Task: estimate the DFT (r2SCAN) result for the (100) surface of Zn2Co3MoS8 in P-43m (no spin).
Answer: work function 4.93 eV

Task: estimate the r²SCAN+rVV10 result for GaAg3I4 in P6_3mc, no. 186.
Answer: calculated band gap 2.56 eV

Q: What does DFT (r2SCAN) give for RuTlO3 in Fd-3m, no. 227?
A: The density is 8.64 g/cm³, the energy above competing phases is 9 meV/atom, the cohesive energy is 4.42 eV/atom and the states at Fermi level is 0.27 per eV per atom.

Q: What does DFT (r2SCAN) give for SnBiBa3O4 in P-1, no. 2?
A: The volume is 27.2 Å³/atom.

Q: What does DFT (r2SCAN) give for the (102) surface of CoSc3As2 in Pnma, no. 62 (no spin)?
A: The surface energy is 1.47 J/m2.

Task: estimate the DFT (r2SCAN) result for TiScCa3O6 in R-3c, no. 167.
Answer: bulk modulus 123 GPa

Q: What does r²SCAN+rVV10 give for Bi2ZrO5 in P1?
A: The density is 7.98 g/cm³, the energy above competing phases is 56 meV/atom and the cohesive energy is 5.38 eV/atom.

Task: estimate the DFT (r2SCAN) result for the (10-11) surface of ZnMgSe2 in P3m1, no. 156.
Answer: surface energy 0.51 J/m2